Crystal	Space group	Theory	Remark	Result
Al1 Pd1 Ti6	C2/m, No. 12	r²SCAN	metallic, and in good metals electrons carry most of the heat	ratio of bulk modulus to shear modulus 2.41; longitudinal elastic wave velocity (v_l) 5.80 km s⁻¹; transverse elastic wave velocity v_t 3.00 km s⁻¹; v_m 3.36 km s⁻¹; Debye temperature (Θ_D) 392 K; minimum lattice contribution to the thermal conductivity 1.0 W/(m·K)
F6 Pa1 Rb2	P42/mnm, No. 136	r²SCAN shifted to the HSE06 gap	-	static index of refraction (electronic only) 1.40; electronic dielectric constant 1.96; n(589 nm) 1.41; birefringence in the long-wavelength limit 0.013; birefringence at 589 nm 0.013; Abbe number V_d 65
strontium hydrogen selenite (Sr(HSeO3)2)	P-1, No. 2	r²SCAN+rVV10	-	stiffness coefficient c45 0.5 GPa; stiffness coefficient c46 2.0 GPa; stiffness coefficient c56 -1.1 GPa
Cr5Rh6As	Immm	r²SCAN	metallic, and in good metals electrons carry most of the heat	ratio of bulk modulus to shear modulus 1.93; longitudinal elastic wave velocity (v_l) 5.84 km s⁻¹; transverse elastic wave velocity v_t 3.23 km s⁻¹; v_m 3.60 km s⁻¹; Debye temperature (Θ_D) 448 K; minimum lattice contribution to the thermal conductivity 1.2 W/(m·K)